* Cu3Ac (space group P63/mmc): r2SCAN volume 20.2 Å3/atom